DFT results

Pb3ZnGe5O14 (space group P321, no. 150) by DFT-r2SCAN → theoretical min. direct gap 3.29 eV
LiPt2Al (space group Fm-3m, no. 225), (110) surface plane by DFT-r2SCAN → work function φ 4.48 eV